First-principles data

With DFT-r2SCAN, we obtain for the Ca₆AuSb₂ (101̄0) surface (P6̄2m, No. 189) (14.2 Å thin film) an E_vac − EF of 2.70 eV.
Calculations on a bismuth-for-tungsten substitution (BiW) in tungsten diphosphide (C2/m, No. 12) (on 1 of 12 sublattice sites) with MS1 (remark: doubtful: it includes the strain energy of another functional's geometry) yield an energy of substitution of 5.40 eV.
With DFT-PBEsol, we obtain for an arsenic-for-sulfur substitution (AsS) in HgCdSTe (R3m, No. 160) (on 1 of 7 sublattice sites) an energy of substitution of 1.05 eV.
With r2SCAN+D3(BJ), we obtain for the (111) surface of Mg2Rh6C (Fm-3m) (13.6 Å film) a density of states within about 0.2 eV of the Fermi energy of 0.745 states/eV per atom.
Calculations on an arsenic-for-sulfur substitution (AsS) in potassium sulfhydrate (Cmcm, No. 63) (on 1 of 8 sublattice sites) with SCAN (remark: doubtful: it includes the strain energy of another functional's geometry) yield an energy of substitution of 2.77 eV.
Calculations on the Cu₃Nb₂O₈ (001) surface (P1̄, No. 2) (17.3 Å thin film) with r2SCAN+D3(BJ) (remark: not the ground state) yield an E_vac − E_CBM of 6.76 eV.
With DFT-PBEsol, we obtain for the Bi₂SeO₆ (110) surface (Ccce, No. 68) (10.7 Å thin film) a surface energy σ of 0.26 J m-2.
With DFT-HSE06, we obtain for V₁₅Ru (Pm3̄m, No. 221) a density of states within about 0.4 eV of the Fermi energy of 1.165 states/eV per atom.
With PET-MAD-S 1.6 (machine-learned potential), we obtain for Ag₂HgSnS₂Se₂ (C2, No. 5) a B0 of 46 GPa.
Calculations on a nitrogen-for-oxygen substitution (NO) (site 2 of 3) in Sr₂Cu₃O₅ (Cmmm, No. 65) (on 1 of 20 sublattice sites) with DFT-r2SCAN yield an energy of substitution of 3.72 eV.
With WC, we obtain for the (110) surface of Ba2Mg3Pt2 (C2/m) (4.0 Å film) a density of states within about 0.2 eV of the Fermi energy of 0.603 states/eV per atom.
Calculations on a neutral rhodium vacancy (VRh) in RhSi₂ (Cmce, No. 64) (cell size N_atoms = 48) with HISS yield a density of states within about 0.4 eV of the Fermi energy of 0.227 states/eV per atom.
Calculations on a neutral Pd-on-Sc antisite (14-fold site) in Sc3PdAg2 (P4/mmm) (24-atom cell) with DFT-r2SCAN yield a mean outward displacement of first-shell atoms from the defect site of -0.015 Å and a maximum change in position of a host atom of 0.483 Å.
With rev-vdW-DF2, we obtain for Nb2W2S3Se5 (Pm) a density of states within about 0.4 eV of the Fermi energy of 0.438 states/eV per atom.
Calculations on the (100) surface of FeB (Cmcm) (5.7 Å film) with DFT-PBEsol yield a density of states within about 0.2 eV of the Fermi energy of 0.838 states/eV per atom, a spin polarisation in the vicinity of the Fermi level of -47.51 % and a maximum local spin moment of 1.784 Bohr magnetons.
Calculations on VW2Cr3 (P4/mmm) with MACE-MPA-0 (machine-learned potential) yield an elastic tensor component C44 of 89.99 GPa, a Poisson's ratio (Hill) of 0.347, an aggregate compressional wave velocity VP of 6.470 km/s, a polycrystalline transverse sound velocity of 3.135 km/s and an elastic-constant Debye temperature TD of 440.2 K.
Calculations on HfZr₂TiS₈ (P2, No. 3) with HSE06+D3 yield a mean layer spacing of 5.969 Å.
Calculations on a neutral arsenic-on-aluminum antisite defect (AsAl) (site 2 of 3) in In₃Ga₂Al₃As₈ (Cm, No. 8) (pure-element reservoirs, 48-atom supercell) with DFT-HSE06 (remark: doubtful: it includes the strain energy of another functional's geometry) yield a formation energy of 2.58 eV.
With DFT-HSE06, we obtain for a nickel-for-platinum substitution (NiPt) (10-fold site) in CaPt₄Ga₆ (P6̄m2, No. 187) (on 1 of 12 sublattice sites) a density of states within about 0.4 eV of the Fermi energy of 0.305 states/eV per atom.
With rev-vdW-DF2, we obtain for a neutral tellurium vacancy (VTe) (next to 6 Sn) in InSn₃Te₄ (P4/mmm, No. 123) (pure-element reservoirs, 32-atom supercell) (remark: doubtful: it includes the strain energy of another functional's geometry) a formation energy of 1.47 eV.
With DFT-PBEsol, we obtain for a lead-for-gallium substitution (PbGa) in CdGaNO (Pca2₁, No. 29) (on 1 of 8 sublattice sites) an energy of substitution of 3.16 eV.
Calculations on the ScIrGa₂ (110) surface (Cmcm, No. 63) (3.8 Å thin film) with DFT-PBEsol yield an E_vac − EF of 3.89 eV.
Calculations on the HfTa₄Nb₅ (101) surface (P4/mmm, No. 123) (6.4 Å thin film) with DFT-HSE06 yield an E_vac − EF of 3.81 eV.
Calculations on Ti₂Pd₂GaBi (I4̄2d, No. 122) with TASK yield a calculated minimum vertical band gap of 0.638 eV.
With DFT-PBEsol, we obtain for Hf₄TiC₂N₃ (Immm, No. 71) a B0 of 268 GPa.
With TM, we obtain for K₂NaH₃Cl₆ (C2/m, No. 12) (remark: doubtful) a reciprocal of the direction-averaged inverse hole effective mass of 1.606 mₑ.
Calculations on a neutral silicon-on-cobalt antisite defect (SiCo) in ThCr2Si2-type LaCo₂Si₂ (pure-element reservoirs, 25-atom supercell) with AM05 (remark: doubtful: it includes the strain energy of another functional's geometry) yield a formation energy of 0.58 eV.
Calculations on a molybdenum-for-aluminum substitution (MoAl) in MoSi2-type Au₂Al (on 1 of 9 sublattice sites) with DFT-HSE06 (remark: doubtful: it includes the strain energy of another functional's geometry) yield an energy of substitution of 1.89 eV.
Calculations on a neutral titanium vacancy (VTi) (site 1 of 2) in Ti₄InGeC₂ (P6̄m2, No. 187) (pure-element reservoirs, 32-atom supercell) with DFT-PBEsol yield a formation energy of 5.03 eV.
Calculations on Al₂InGaN₄ (Cm, No. 8) with DFT-PBEsol (remark: doubtful: it relaxed to a cell whose proportions differ from the given one's by over 8%) yield a mixing energy relative to AlGaN₂ and AlInN₂ in the P3m1 structure of 3.128 meV per atom.
Calculations on a bismuth-for-selenium substitution (BiSe) (site 7 of 7) in TaSn₃SSe₇ (Pm, No. 6) (x_Bi = 7.14%) with HSE06+D3(BJ) yield a density of states within about 0.4 eV of the Fermi energy of 0.152 states/eV per atom.
With DFT-r2SCAN, we obtain for SrRhO₆I (P312, No. 149) an a-axis lattice constant of 5.209 Å and a c-axis lattice parameter of 5.381 Å.